Computed values

At the SevenNet-l3i5+D3(BJ) (machine-learned potential) level, ordered In₀.₅Ga₀.₅S in R3m, #160 (ε_biax = -2% in the (0001) plane) shows a V/N of 23.3 A^3/atom.